First-principles data

HfSc3N4 (Pm-3m), spin-orbit: if heavy; the bands' velocities (r2SCAN, with PBEsol's spin-orbit correction); unscreened free-carrier plasma energy (r2SCAN meta-GGA, any SOC correction included): 5.06 eV
Zn2Pt3Ba (P6/mmm), spin-orbit: if heavy; the bands' velocities (r2SCAN, with PBEsol's spin-orbit correction); unscreened free-carrier plasma energy (r2SCAN meta-GGA, any SOC correction included): 4.85 eV
OsIr3Al4 (Im-3m), spin-orbit: if heavy; the bands' velocities (r2SCAN, with PBEsol's spin-orbit correction); unscreened free-carrier plasma energy (r2SCAN meta-GGA, any SOC correction included): 5.48 eV
AlTc3Mo2W (P4/mmm), spin-orbit: if heavy; the bands' velocities (r2SCAN, with PBEsol's spin-orbit correction); unscreened free-carrier plasma energy (r2SCAN meta-GGA, any SOC correction included): 3.87 eV